Computed values

cubic BaF2 (Fm-3m) (at 7.5 GPa) was studied in LDA (VWN), where its me* equals 0.47 m_e.
Within PET-OMAD-S (machine-learned potential), Co2ZrSi2 (I4/mmm) (at 10 GPa) (remark: without LO-TO splitting) is found to have a top zone-centre optical mode of 558 cm-1.
Within HSE06@PBE, chalcopyrite ZnGeP2 (I-42d) is found to have a theoretical direct gap Eg,dir of 2.030 eV. In the lab, it shows a smallest direct gap of 2.37 eV (chalcopyrite, 298 K).
Within r²SCAN, cubic Mo2NbW (Fm-3m) is found to have a direction-averaged Drude plasma frequency of 7.590 eV, a ρ × λ (directional average) of 7.504 10⁻¹⁶ Ω m², a νH of 0.305, a polycrystalline longitudinal elastic wave velocity vl of 5.896 km/s, a polycrystalline transverse sound velocity of 3.125 km/s and a Debye characteristic temperature from elastic data of 411.2 K.